Crystal & Symmetry & Method & Remark & Formation energy per atom [eV/atom] \\
\hline
ScTiCu & Cmmm & PET-OMat-S (machine-learned potential) & - & -0.05 \\
Sr$_{2}$Cu$_{2}$BiSb & P$\bar{4}$m2 & BEEF-vdW & - & -0.51 \\
V$_{2}$Fe & P$\bar{3}$m1 & r2SCAN & doubtful: a missing or small moment may come from starting with too little spin, or none & 0.09 \\
NbV$_{5}$ & P$\bar{3}$m1 & HSE06 & doubtful: it includes the strain energy of another functional's geometry & 0.04 \\
Cs2NaAlI6 & P-3m1 & PET-OMat-S (machine-learned potential) & - & -1.26 \\
ZrRuFeGe & F$\bar{4}$3m & MS2 & doubtful: it includes the strain energy of another functional's geometry & -0.54 \\
Ca$_{5}$Mg$_{4}$Al & P4/mmm & r2SCAN-L & - & -0.11 \\
RuPtCuAl6 & P4mm & PBEsol & - & -0.38 \\